{"compound": "YCu2Ni2In", "space_group": "Imm2", "system": "1:1 superlattice", "method": "PET-OMat-S (machine-learned potential)", "atomic volume [A^3/atom]": 15.1}
{"compound": "ErVS4", "space_group": "I4_1/amd", "method": "SevenNet-l3i5 (machine-learned potential)", "elastic modulus C44 [GPa]": 6.75, "highest phonon frequency at q = 0 for the cell used in the calculation [cm⁻¹]": 495.8, "Poisson's ratio from the Hill-averaged bulk and shear moduli": 0.403, "longitudinal sound speed in the polycrystalline material [km/s]": 4.535, "v_t (polycrystal) [km/s]": 1.828, "Θ_D (elastic) [K]": 213.3}
{"compound": "Mg4NiPdAl2", "space_group": "P-6m2", "system": "1 + 1 superlattice", "method": "BLYP", "near-Fermi-level density of states (DOS, window half-width ≈ 0.4 eV) [states/eV per atom]": 0.340}
{"compound": "Zn2Pt3", "space_group": "R-3m", "method": "MS1", "near-Fermi-level density of states (DOS, window half-width ≈ 0.4 eV) [states/eV per atom]": 0.766}
{"compound": "Cu3FeS4", "space_group": "P-43m", "method": "hybrid DFT (HSE06)", "near-Fermi-level density of states (DOS, window half-width ≈ 0.4 eV) [states/eV per atom]": 0.355, "spin polarization near E_F [%]": 88.76, "largest on-site spin moment [μB]": 3.409}
{"compound": "Ag2In", "space_group": "Cmcm", "method": "mBEEF", "remark": "doubtful: it includes the strain energy of another functional's geometry", "ΔH_f [eV per atom]": -0.07}
{"compound": "wurtzite magnesium selenide", "method": "TASK", "harmonic mean of the directional hole effective masses [m0]": 0.730}
{"compound": "AuIn", "space_group": "P6_3/mmc", "method": "PET-OMAD-S (machine-learned potential)", "bulk modulus [GPa]": 82}
{"compound": "nickel dioxide", "system": "2D sheet, double layer, interlayer rotation 180°, O–O eclipsed across the interface", "method": "HSE06+D3", "computed electronic band gap [eV]": 2.93}
{"compound": "β-cristobalite-type germania", "space_group": "I-42d", "method": "G0W0+BSE", "lowest direct exciton binding energy [eV]": 1.212, "lowest bright exciton energy [eV]": 6.005, "index of refraction n at a wavelength of 589 nm accounting for electron-hole attraction": 1.651, "lab value": "GeO2 (amorphous): refractive index = 1.6"}
{"compound": "AuAlSn", "space_group": "Pmmn", "system": "2 + 2 superlattice", "method": "SevenNet-l3i5 (machine-learned potential)", "atomic volume [A^3/atom]": 22.5}
{"compound": "PbTlSeBr", "space_group": "R3m", "method": "DFT (LDA)", "remark": "doubtful: it includes the strain energy of another functional's geometry", "ΔH_f [eV per atom]": -0.78}
{"compound": "rock-salt ZrC", "space_group": "Fm-3m", "method": "hybrid DFT (HSE06)", "computed electronic band gap [eV]": 0.00}
{"compound": "ScInNb2O8", "space_group": "P2", "system": "1:1 superlattice", "method": "DFT (PBEsol)", "Θ_D (elastic) [K]": 508.8}
{"compound": "Li2CaPH", "space_group": "Cmcm", "method": "DFT (r2SCAN)", "atomic volume [A^3/atom]": 14.9}
{"compound": "lutetium oxybromide", "system": "2D sheet, two monolayers in the same orientation, bromine above oxygen", "method": "DFT (LDA)", "ionization energy [eV]": 7.29}
{"compound": "Ru2NiPt8Au", "space_group": "Pmm2", "system": "1:1 superlattice", "method": "HISS", "near-Fermi-level density of states (DOS, window half-width ≈ 0.4 eV) [states/eV per atom]": 0.428, "spin polarization near E_F [%]": -36.48, "largest on-site spin moment [μB]": 2.622}
{"compound": "Pb2CdSnSe2S2", "space_group": "P2/m", "system": "2:2 superlattice", "method": "MACE-MPA-0 (machine-learned potential)", "ΔH_f [eV per atom]": -0.49}
{"compound": "Ti2Co2SiGe", "space_group": "P2_1/m", "system": "2:2 superlattice", "method": "PET-OMat-S (machine-learned potential)", "Θ_D (elastic) [K]": 501.8}
{"compound": "CoSnPb", "space_group": "P4/mbm", "system": "1:1 superlattice", "method": "hybrid DFT (HSE06)", "remark": "doubtful: it includes the strain energy of another functional's geometry", "ΔH_f [eV per atom]": 0.37}
{"compound": "ScGaInAlN4", "space_group": "P1", "system": "2:2 superlattice", "method": "hybrid DFT (HSE06)", "remark": "doubtful: the cells may differ in a second way, such as a distortion that only some of them made, so their differences needn't come from the stated change", "optical absorption threshold at 10 per micron [eV]": 4.337}
{"compound": "SiGeS4", "space_group": "Pc", "system": "2:2 superlattice", "method": "DFT (PBEsol)", "static k value": 8.5}
{"compound": "Nb2SeS", "space_group": "Pmm2", "system": "3:3 superlattice", "method": "SOGGA", "near-Fermi-level density of states (DOS, window half-width ≈ 0.4 eV) [states/eV per atom]": 0.611}
{"compound": "ScTiGe", "space_group": "P4/nmm", "method": "DFT (r2SCAN)", "ΔH_f [eV per atom]": -0.80}
{"compound": "MnRuAs2P2", "space_group": "P2/m", "system": "1:1 superlattice", "method": "MS-PBEl", "near-Fermi-level density of states (DOS, window half-width ≈ 0.4 eV) [states/eV per atom]": 0.263, "spin polarization near E_F [%]": -76.23, "largest on-site spin moment [μB]": 1.204}
{"compound": "YSiGe", "space_group": "P2/c", "system": "2:2 superlattice", "method": "HSE12s", "atomic volume [A^3/atom]": 20.3}
{"compound": "KNaCd2Bi2", "space_group": "P-3m1", "method": "hybrid DFT (HSE06)", "remark": "doubtful: it includes the strain energy of another functional's geometry", "ΔH_f [eV per atom]": -0.34}
{"compound": "HfIr", "space_group": "P4/mmm", "method": "TPSS", "near-Fermi-level density of states (DOS, window half-width ≈ 0.4 eV) [states/eV per atom]": 0.726}
{"compound": "ReWTe4", "space_group": "P-3m1", "system": "2 + 2 superlattice", "method": "hybrid DFT (HSE06)", "near-Fermi-level density of states (DOS, window half-width ≈ 0.4 eV) [states/eV per atom]": 0.172, "spin polarization near E_F [%]": 83.62, "largest on-site spin moment [μB]": 1.143}
{"compound": "LuHBr2", "space_group": "P6_3/mmc", "method": "TASK", "average electron effective mass [m0]": 1.08}
{"compound": "TiZnGa", "space_group": "P63/mmc", "method": "DFT (r2SCAN)", "elastic modulus C33 [GPa]": 206.2, "elastic modulus C44 [GPa]": 94.76, "Poisson's ratio from the Hill-averaged bulk and shear moduli": 0.216, "longitudinal sound speed in the polycrystalline material [km/s]": 5.958, "v_t (polycrystal) [km/s]": 3.585, "Θ_D (elastic) [K]": 478.0}
{"compound": "Hf2Fe2Ir2AlGa", "space_group": "P-4m2", "system": "1:1 superlattice", "method": "PET-OMat-S (machine-learned potential)", "bulk modulus [GPa]": 192}